DFT results

* RuCoGeSi (No. 4): r2SCAN meta-GGA D(E) averaged from about 0.2 eV below to about 0.2 eV above EF 0.134 states/eV per atom, spin polarization near EF 4.64 %, largest local magnetic moment (spin contribution) 1.045 Bohr magnetons
* fcc Mg(311) surface, d_slab = 8.1 Å: PBEsol+D3(BJ) D(E) averaged from about 0.2 eV below to about 0.2 eV above EF 0.485 states/eV per atom
* LaCo2B2 (No. 139): vdW-DF2 D(E) averaged from about 0.2 eV below to about 0.2 eV above EF 0.432 states/eV per atom
* Ni2In3(0001) surface (No. 164), d_slab = 10.5 Å: DFT-LDA D(E) averaged from about 0.2 eV below to about 0.2 eV above EF 0.454 states/eV per atom
* W3MoSi8(010) surface (No. 65), d_slab = 11.8 Å: PW91 D(E) averaged from about 0.2 eV below to about 0.2 eV above EF 0.483 states/eV per atom
* half-Heusler LiInSn (F-43m), (110) surface, 7.1 Å film: DFT (PBEsol) D(E) averaged from about 0.2 eV below to about 0.2 eV above EF 0.209 states/eV per atom
* FeNiB2 (Pmn21), (010) surface, 10.2 Å film: DFT (PBEsol) (remark: doubtful) D(E) averaged from about 0.2 eV below to about 0.2 eV above EF 0.725 states/eV per atom
* TiWO4(100) surface (No. 119), d_slab = 3.9 Å: DFT (PBEsol) D(E) averaged from about 0.2 eV below to about 0.2 eV above EF 0.477 states/eV per atom